| formula | space group | functional | hole effective mass mh* harmonically averaged over directions [m₀] | G_Hill [GPa] | E_VRH [GPa] | C11 [GPa] | C12 [GPa] |
|---|---|---|---|---|---|---|---|
| Al3PAs2 | I-4m2 | LAK | 0.316 | 50.63 | 124.8 | 154.0 | 23.95 |